Simulation summary

Q: What does PBE+D3(BJ) give for the (11$\bar{2}$0) surface of Al1 As2 B3 P2 (space group R3m, No. 160) (6.8 Å film) (remark: doubtful: it includes the strain energy of another functional's geometry)?
A: The surface energy σ is 1.40 J/m^2.

Task: estimate the DFT-PBE result for the (0001) surface of corundum-type gallium oxide (6.8 Å film).
Answer: surface energy σ 0.81 J/m^2

Q: What does DFT (r2SCAN) give for the (100) surface of ZrTiGe2Si2 (space group C2) (6.6 Å film)?
A: The surface energy σ is 1.58 J/m^2.

Q: What does DFT-PBEsol give for the (110) surface of B3 zinc oxide (8.1 Å film)?
A: The surface energy σ is 1.06 J/m^2.

Task: estimate the MACE-MPA-0 (machine-learned potential) result for the (11$\bar{2}$0) surface of Al4 Cu2 Ni1 (space group R3m, No. 160) (5.5 Å film).
Answer: surface energy σ 1.15 J/m^2

Q: What does DFT (LDA) give for the (010) surface of dicopper tin trisulfide (space group Cc, No. 9) (11.4 Å film) (remark: doubtful: it includes the strain energy of another functional's geometry)?
A: The surface energy σ is 0.65 J/m^2.

In the lab, W (Im-3m) shows a mean surface energy of 2.8 J/m² (crystal-vapor).
Task: estimate the DFT-PBEsol result for the (111) surface of tungsten (space group Im$\bar{3}$m, No. 229) (6.4 Å film).
Answer: surface energy σ 4.05 J/m^2

Task: estimate the DFT-PBEsol result for the (100) surface of Ce1 O1 P1 Ru1 (space group P4/nmm, No. 129) (7.9 Å film).
Answer: surface energy σ 1.76 J/m^2